Simulation summary

According to PET-OMat-S (machine-learned potential), BaSrSi (F-43m) has a longitudinal acoustic velocity (polycrystalline average) of 3.377 km s⁻¹, an aggregate shear-wave velocity V_S of 1.874 km s⁻¹ and an elastic Debye temperature θ_D of 181.5 K.
According to PBEsol, In2SbTe (P4/mmm) has a V/N of 28.2 Å³/atom.
According to DD-PBE0, Ca₃ZnO₄ (I4/mmm, no. 139) has a calculated direct gap E_g,dir of 5.324 eV.
According to rMS-RPBEl, VSi₂ (vanadium disilicide) (P6₂22, no. 180) (cell parameters taken from HfSi₂) has a mean density of states in a window of roughly ±0.2 eV centred on E_F of 0.648 states/eV per atom.
According to RS-DDH, Zn4SSe3 (P3m1) (-1.5% biaxial strain in the (0001) plane) has a calculated direct gap E_g,dir of 2.656 eV.
At the SCAN level, CdLaAuGa (F4̄3m, no. 216) shows a heat of formation of -0.64 eV atom⁻¹.
According to r2SCAN, Au₂HgSiSSe₃ (Cm, no. 8) has a m_e* of 0.39 mₑ.
According to HSE06, SnGe₈Si₃ (P3m1, no. 156) has a heat of formation of 0.06 eV atom⁻¹.